hexagonal CoGa3Sn2Y3 in P-62m, #189 was studied in r2SCAN meta-GGA (remark: metallic, and in good metals electrons carry most of the heat), where its B/G equals 1.63, its longitudinal speed of sound equals 4.40 km s⁻¹, its transverse acoustic velocity equals 2.56 km s⁻¹, its Debye velocity equals 2.84 km s⁻¹, its Debye characteristic temperature equals 304 K and its minimum phonon thermal conductivity equals 0.69 W/(m·K). Within r2SCAN meta-GGA, monoclinic AuMg8Pt2 in C2/m, #12 is found to have a cell volume per atom of 19 Å^3/atom. orthorhombic Cs2O4Ru in Pnma, #62 was studied in HSE06 hybrid DFT, where its magnitude of the largest Ru magnetic moment within atomic spheres equals 0.82 μB and its magnitude of the largest O magnetic moment within atomic spheres equals 0.18 μB. Within r2SCAN meta-GGA, cubic Ni5PdTe8 in F-43m, #216 is found to have a Ni 3d PDOS per atom integrated over occupied states of 8.8, an occupied Ni 3d band center relative to the Fermi level of -2.44 eV, a Pd 4d PDOS per atom integrated over occupied states of 9.3, an occupied Pd 4d band center relative to the Fermi level of -3.33 eV, a Te 5s PDOS per atom integrated over occupied states of 1.9 and an occupied Te 5s band center relative to the Fermi level of -12.02 eV. Mn3Co2 in R-3m was studied in r2SCAN meta-GGA, where its cell volume per atom equals 12 Å^3/atom. Within r2SCAN+U, CaAgCrCl6 in P-31c is found to have a saturation magnetic polarisation J_s of 0.16 T. Within r2SCAN+rVV10 shifted to the HSE06 gap, orthorhombic ISbSe in Pnma, #62 is found to have a static index of refraction (electronic only) of 3.23, a high-frequency dielectric constant ε_∞ of 10.4, a refractive index at a wavelength of 589 nm of 4.05, a Δn (long-wavelength limit) of 0.565, a Δn at 589 nm of 0.963 and an energy at which direct absorption first reaches 1 per micrometre of 2.10 eV. tetragonal CaGa6Rh in P4/mmm, #123 was studied in r2SCAN meta-GGA, where its EFG V_zz (Ca) equals 1.87 ×10²¹ V/m², its EFG asymmetry parameter η at the Ca site equals 0.00, its Ca NQCC (absolute value) equals 1.84 MHz, its frequency of the uppermost Ca NQR line equals 0.395 MHz and its EFG V_zz (Rh) equals 0.03 ×10²¹ V/m². monoclinic Cr2K2O7 in C2/c, #15 was studied in r2SCAN meta-GGA, where its electron effective mass at 23° from c* equals 9.4 m0, its electron effective mass along a direction 6° from [10−1] equals 22 m0 and its electron m* (∥ b) equals 30 m0. monoclinic Cs3S11Ta2 in P21/c, #14 was studied in r2SCAN+rVV10, where its formation energy from the elements equals -1.0 eV atom⁻¹. rhombohedral N9Sr3U4 in R3, #146 was studied in r2SCAN meta-GGA, where its valence-band hole effective mass within the ab plane equals 9.9 m0 and its m*_h,∥c equals 5.7 m0. Within r2SCAN meta-GGA, trigonal CsMo2O8Pm in P-3m1, #164 is found to have a formation energy from the elements of -2.6 eV atom⁻¹. monoclinic BaBi2LaSe6 in P21/c, #14 was studied in r2SCAN+rVV10, where its average Bader volume per Ba atom equals 27.2 Å3, its average Bader volume per La atom equals 21.3 Å3, its average Bader volume per Bi atom equals 24.4 Å3 and its average Bader volume per Se atom equals 31.5 Å3. Within r2SCAN meta-GGA, tetragonal O3PbTi is found to have an EFG V_zz (Pb) of -8.74 ×10²¹ V/m², an EFG asymmetry parameter η at the Pb site of 0.00, an EFG V_zz (Ti) of 2.41 ×10²¹ V/m², an EFG asymmetry parameter η at the Ti site of 0.00, a Ti NQCC (absolute value) of 14.4 MHz and a frequency of the uppermost Ti NQR line of 3.08 MHz. Within r2SCAN meta-GGA, tetragonal Co2Ge2La in P4/nmm, #129 is found to have a Ge 4s PDOS per atom integrated over occupied states of 1.4, an occupied Ge 4s band center relative to the Fermi level of -8.81 eV, a Ge 4p PDOS per atom integrated over occupied states of 3.0 and an occupied Ge 4p band center relative to the Fermi level of -3.09 eV. Within r2SCAN shifted to the HSE06 gap, monoclinic H8Mg3Na2 in C2/m, #12 is found to have a static index of refraction (electronic only) of 1.71, a high-frequency dielectric constant ε_∞ of 2.92, a refractive index at a wavelength of 589 nm of 1.75, a Δn (long-wavelength limit) of 0.052, a Δn at 589 nm of 0.061 and a constringence of 24. triclinic F8Ge2V in P-1, #2 was studied in r2SCAN+U+rVV10, where its conduction-band density-of-states effective mass equals 21 m0, its N_c at 300 K equals 2.4e+21 cm^-3, its energy offset of the next same-spin conduction band equals 0.02 eV, its m_h equals 1.6 m0, its valence-band density-of-states effective mass equals 2.1 m0 and its 300 K effective density of valence-band states N_V equals 7.4e+19 cm^-3. ErMnNi4 in F-43m was studied in r2SCAN meta-GGA, where its closest Ni–Ni contact distance equals 2.40 angstrom, its d_NN(Mn–Ni) equals 2.83 angstrom and its d_NN(Er–Ni) equals 2.84 angstrom. Within r2SCAN meta-GGA, hexagonal ordered ScTe0.5S0.5 in P63/mmc, #194 is found to have a DOS at the Fermi level of 0.31 per eV per atom. triclinic O7Sb4 in P-1, #2 was studied in r2SCAN meta-GGA, where its band gap pressure coefficient equals -38.0 meV/GPa, its computed V(dE_g/dV) equals 1.70 eV, its computed hydrostatic deformation potential of the lowest direct gap (dE/d ln V) equals 1.29 eV and its bulk modulus of elasticity equals 44.8 GPa. SnAs4Se7 in P-3m1 was studied in HSE06 hybrid DFT, where its computed minimum vertical gap between the valence and conduction bands equals 0.62 eV, its computed electronic band gap E_g with SOC included equals 0.44 eV and its computed spin-orbit-corrected direct band-gap energy equals 0.56 eV. Within r2SCAN meta-GGA, Ba2TaNb4O9 in P4/mmm is found to have a 5d-projected local density of states at the Fermi level per eV per barium atom of 0.021, a 5d-projected local density of states at the Fermi level per eV per tantalum atom of 0.40, a 4d-projected local density of states at the Fermi level per eV per niobium atom of 0.36 and a 2p-projected local density of states at the Fermi level per eV per oxygen atom of 0.026. orthorhombic ordered Cs0.75K0.25Se in Immm, #71 was studied in r2SCAN+rVV10, where its Cs 5p PDOS per atom integrated over occupied states equals 6.0, its Cs 5p-band center vs. VBM (occupied states) equals -8.51 eV, its K 3p PDOS per atom integrated over occupied states equals 6.0, its K 3p-band center vs. VBM (occupied states) equals -14.35 eV, its Se 4p PDOS per atom integrated over occupied states equals 4.8 and its Se 4p-band center vs. VBM (occupied states) equals -1.75 eV. Ag2SnSe2S in Cmc21 was studied in r2SCAN+rVV10, where its EFG V_zz (Ag) equals 4.44 ×10²¹ V/m², its EFG asymmetry parameter η at the Ag site equals 0.53, its EFG V_zz (Sn) equals -14.4 ×10²¹ V/m², its EFG asymmetry parameter η at the Sn site equals 0.54, its EFG V_zz (Se) equals 30.5 ×10²¹ V/m² and its EFG asymmetry parameter η at the Se site equals 0.01.